DFT results

formula	space group	case	functional	remark	result
NbP (niobium monophosphide)	I4₁md	freestanding 0.5 nm thick membrane with (100) surface orientation, made, 3-atomic-layer-thick film	DFT (r2SCAN)	magnetic here, unlike the bulk, perhaps spuriously; functionals differ widely on its moments	max. site magnetic moment 0.59 μ_B; minimum atomic magnetic moment m_min (negative when opposite to the largest moment) -0.14 μ_B; net magnetic moment per 12-atom cell (sum of atomic moments) 0.92 μ_B
one Cu atom on free-standing monolayer h-BN with a six-atom hole (one ring)	-	where it lands	r2SCAN+rVV10	-	Bader charge of Cu 0.44 e; Hirshfeld magnetic moment of Cu 0.43 μ_B; M_tot 1 μ_B; shortest Cu–N interatomic distance 1.96 Å; shortest Cu–B interatomic distance 2.00 Å
one additional O atom incorporated in an amorphous Al₆₀Ti₄₀ matrix	-	in one cell, at the highest saddle of the easiest endless path, with nearby atoms Al 1.89, Ti 2.00, Ti 2.00, Al 2.04 Å away, without zero-point energy	DFT (r2SCAN)	not checked against measurements; for H in metallic glasses such barriers are mostly above the measured ones; a learned potential made the glass	energy barrier to permeation per permeating atom measured from gas-phase O₂ (S = 1) -2.94 eV; activation energy of the diffusion coefficient 1.83 eV
gaseous MgCl(SH)	-	name: chloro(sulfanyl)magnesium	binary-encounter-Bethe (BEB) theory on Hartree-Fock orbitals with an ωB97M-V threshold	not checked against measurements	σ_ion (total, electron impact, 70 eV) 9.86 Å²; σ_ion (total, electron impact, 100 eV) 9.16 Å²; σ_ion (total, electron impact, 200 eV) 6.79 Å²; σ_ion (total, electron impact, 500 eV) 3.77 Å²; σ_ion (total, electron impact, 1000 eV) 2.23 Å²
ZrO₂ in the monoclinic P21/c phase with cation-site fractions of 6.25% La and 3.12% Ge and a compensating O-site vacancy fraction of 1.56%	-	cell and ions relaxed to zero stress, single Zr₂₉La₂GeO₆₃ SQS cell	DFT (PBEsol)	not checked against measurements	calculated energy gap (counting any defect levels) 3.51 eV
ψ-Au₃In₂	-	at the r2SCAN equilibrium geometry	HSE06 + Boltzmann transport with a constant mean free path	the same calculation in r2SCAN missed its lab check; the lattice has imaginary phonons at 295 K in one or more functionals	ordinary Hall coefficient R0 at 295 K in a weak field parallel to a (negative for electron-like carriers) 0.860 ×10⁻¹⁰ m³/C; ordinary weak-field Hall coefficient at 295 K with the field along the c axis (negative for electron-like carriers) 1.03 ×10⁻¹⁰ m³/C; orientationally averaged weak-field ordinary Hall coefficient at 295 K 0.916 ×10⁻¹⁰ m³/C
an O vacancy near the interface of amorphous HfO2 on amorphous InGaZnO4	-	6.3 Å into the amorphous InGaZnO4 from interface 1, at a site bonded to 2 Ga + 1 In	hybrid DFT (HSE06)	one site in one model; a metastable level; includes a wider rearrangement of the stack; not converged with the cell's size; this method missed its lab check; includes rebonding	optical (vertical) transition level ε_opt(+1→0) with respect to the valence band maximum of amorphous InGaZnO₄ 2.93 eV; E_relax after vertical transition (+1 → 0) 1.32 eV; optical (vertical) transition level ε_opt(0→+1) with respect to the valence band maximum of amorphous InGaZnO₄ 0.40 eV; E_relax after vertical transition (0 → +1) 1.20 eV; mass-weighted structural difference between the equilibrium geometries in charge states +1 and 0 8.1 amu^½ Å
Y-Ga compound YGa₆	P4/nbm	at the r2SCAN equilibrium geometry	r2SCAN + Boltzmann transport with a constant mean free path	this method missed its lab check; the bands' parts of the mean Hall coefficient nearly cancel, so unequal scattering could change even its sign; so anisotropic that a polycrystal's value can lie far from the mean	Hall carrier density at 295 K from the absolute value of the average Hall coefficient 1.87 ×10²² cm⁻³; carrier Hall mobility normalised to a mean free path of 1 nm at 295 K 1.29 cm²/Vs